clean a-InGaZnO4 slab, surface Zn atom (bonded to H and 3 O; 1.4 Å below the adsorbate-free surface's top heavy atom) beside reacted SiH3(NiPr2) (split into C6H16NSi (on Ga and O) and H (on Zn)), coverage 0.86 × 10¹⁴ cm⁻² | HSE06 ΔSCF on r2SCAN+rVV10 geometries (remark: its lab check passed, but had no case like this; one small patch, and a learned potential made the glass; its calibration, in a metal, may not carry over; other products may be lower) | core-level Zn 2p3/2 binding energy (from the vacuum level of the adsorbate-free surface, calibrated to one measured line): 1026.98 eV